We ran HSE06 on Cu<sub>2</sub>Rb<sub>2</sub>TeS (P2<sub>1</sub>/m) and found that its computed energy gap is 2.66 eV. We ran HSE06+D3 on K<sub>2</sub>SeS<sub>4</sub> (P-4) and found that its computed energy gap is 2.99 eV. We ran G0W0 with spin-orbit coupling on AlLiGeSiN<sub>4</sub> (I-4) and found that its computed energy gap is 5.56 eV. We ran r2SCAN on Mg2Zn2TeS3 (P-4m2) and found that its computed energy gap is 1.96 eV. We ran HSE06 on TaTi<sub>2</sub>O<sub>2</sub>N<sub>3</sub> (Cmcm) and found that its computed energy gap is 2.23 eV. When Be<sub>2</sub>Zn<sub>2</sub>SeS<sub>3</sub> (Pmn2<sub>1</sub>) is calculated with r2SCAN, the computed energy gap is 3.48 eV. When AlRbO<sub>2</sub> (Fd-3m) is calculated with r2SCAN, the computed energy gap is 4.26 eV. We ran HSE06 with spin-orbit coupling on ordered Sn<sub>0.025</sub>Ge<sub>0.625</sub>Si<sub>0.35</sub> (P-4) and found that its computed energy gap is 0.82 eV.